Calculations on interstitial H in amorphous Ga-Zn oxide (Ga:Zn = 1:2) (156-atom sample no. 5) with r2SCAN + transition-state theory (remark: a learned potential made the glass; not checked against measurements) yield a ratio of the proton's diffusivity to the deuteron's (at 100 °C) of 1.7, a ratio of the proton's diffusivity to the deuteron's (at 200 °C) of 1.6, a ratio of the proton's diffusivity to the deuteron's (at 300 °C) of 1.6 and a ratio of the proton's diffusivity to the deuteron's (at 400 °C) of 1.5.

Calculations on hydrogen interstitial defect in a-In-Ga-O, In/Ga = 2/1 (180-atom supercell, sample 4) with r2SCAN + transition-state theory (remark: a learned potential made the glass; not checked against measurements) yield a ratio of the proton's diffusivity to the deuteron's (at 400 °C) of 1.6.

With r2SCAN + transition-state theory, we obtain for hydrogen interstitial defect in amorphous In-Ga-Zn oxide of metal composition In:Ga:Zn = 3:2:1 (174-atom supercell, sample 1) (remark: a learned potential made the glass; not checked against measurements) a ratio of the proton's diffusivity to the deuteron's (at 100 °C) of 3.4.

With r2SCAN + transition-state theory, we obtain for interstitial H in amorphous In-Zn oxide (In:Zn = 1:3) (153-atom sample no. 2) (remark: a learned potential made the glass; not checked against measurements) a ratio of the proton's diffusivity to the deuteron's (at 100 °C) of 1.3 and a ratio of the proton's diffusivity to the deuteron's (at 200 °C) of 1.2.

With r2SCAN + transition-state theory, we obtain for hydrogen interstitial defect in a-In-Ge-O, In/Ge = 5/1 (155-atom supercell, sample 3) (remark: a learned potential made the glass; not checked against measurements) a ratio of the proton's diffusivity to the deuteron's (at 100 °C) of 1.4, a ratio of the proton's diffusivity to the deuteron's (at 200 °C) of 1.3, a ratio of the proton's diffusivity to the deuteron's (at 300 °C) of 1.3 and a ratio of the proton's diffusivity to the deuteron's (at 400 °C) of 1.3.

Calculations on hydrogen interstitial defect in a-In-Zn-O, In/Zn = 5/1 (174-atom supercell, sample 7) with r2SCAN + transition-state theory (remark: a learned potential made the glass; not checked against measurements) yield a ratio of the proton's diffusivity to the deuteron's (at 100 °C) of 2.2, a ratio of the proton's diffusivity to the deuteron's (at 200 °C) of 1.8, a ratio of the proton's diffusivity to the deuteron's (at 300 °C) of 1.6 and a ratio of the proton's diffusivity to the deuteron's (at 400 °C) of 1.5.